DFT results

crystal  symmetry  theory  remark  result
CsBaLuF6  R3  HSE06  -  calculated bandgap energy 8.4 eV
Li3Y2Co9O18  C2/m  r²SCAN, of the electrons alone, at long wavelengths  -  index of refraction 2.452; birefringence δ 0.563
rhombohedral K2Sn2O3  -  r²SCAN+rVV10  -  K quadrupolar asymmetry parameter η_Q 0.00; ³⁹K QCC 4.97 MHz
SrGa4O7  C2/c, monoclinic  r2SCAN  or more  effective hole mass m_h* along the direction of largest mass 50 m_0
Ca3GeBr2  Immm, orthorhombic  r²SCAN+rVV10  -  lowest zone-center optical phonon frequency 64 cm⁻¹; maximum zone-center phonon frequency with LO-TO splitting 252 cm⁻¹; average polar-mode frequency ⟨ω⟩ 85 cm⁻¹
Ba3PbO4  R3m, rhombohedral  the Bethe-Salpeter equation (on r²SCAN's bands)  -  Bethe-Salpeter binding energy E_b of the first singlet exciton 0.399 eV; E(first bright exciton) − E(S_1) 0.000 meV; total oscillator strength density of the lowest-lying bright exciton 2.87 per nm³; oscillator strength of the first bright exciton along its strongest polarization direction 4.3 per nm³; singlet–triplet exchange splitting of the lowest exciton 300.3 meV
LiCaN  P42/mmc  r2SCAN  -  ⁷Li NQR frequency 0.378 MHz; ⁷Li quadrupolar coupling constant 0.754 MHz
In2MoS2  P3m1, trigonal  PBEsol  -  formation enthalpy -0.6 eV per atom
Li7Ag2As3  I-4m2, tetragonal  HSE06  -  calculated bandgap energy 1.1 eV
HgPt4S5  P2/c, monoclinic  r²SCAN+rVV10  -  calculated bandgap energy 0.8 eV
hexagonal ZrP  -  r2SCAN  -  r2SCAN electron-phonon resistivity at 300 K in the lowest-resistivity direction 25.45 μΩ·cm
YZnSbTe  R3m, rhombohedral  HSE06  -  calculated bandgap energy 0.3 eV